DFT results

crystal & space group & case & functional & remark & result \\
\hline
adsorbate-free W(100) & - & one impact of a neutral 8 eV He atom, incident along the normal, on a line that passes 0.70 Å from W at the top and 1.64 Å from W 1.5 Å below the top, slab at 0 K & r2SCAN molecular dynamics & not checked against measurements; one trajectory, not a mean & final translational energy E$_{f}$ of scattered He 7.66 eV; percentage of initial kinetic energy retained by the reflected helium 95.7 %; θ$_{f}$ (scattered He, from normal) 60 °; total scattering angle of reflected He with respect to the incident beam direction 120 ° \\
Si(GeH$_{3}$)$_{2}$F-GeH$_{3}$ cluster model of SiGe at the third transition state of silicon–germanium bond scission by OH⁻ in water & - & 3 further explicit waters, etchant at 1 mol/L, associative path; at this point: H transfer & ωB97M-V/SMD//B3LYP-D4 & - & charge of the central Si in Knizia's intrinsic atomic orbital scheme 1.17 e; partial charge on the leaving germanium from intrinsic atomic orbital analysis -0.14 e \\
Si & Fd$\bar{3}$m, cubic & zinc interstitial at the Lomer edge dislocation, Burgers vector 1/2⟨110⟩, line along ⟨110⟩, glide plane (001), core structure: 5/7 ring, one defect per 15.4 Å of line & dielectric-dependent r2SCAN hybrid on r2SCAN geometries & the same calculation in r2SCAN missed its lab check; the crystal between the cell's cores is strongly sheared & E$_{b}$ to the dislocation (E$_{b}$ > 0 attractive), E$_{F}$ at midgap, q$_{core}$ = 0, q$_{bulk}$ = +1 1.27 eV \\
ionizing collision of an electron with a free InFCl molecule producing InCl + F⁺ + 2e & - & - & CCSD(T)//ωB97X-D3(BJ) & not checked against measurements & minimum energy thermochemically required for the reaction at 0 K 19.98 eV \\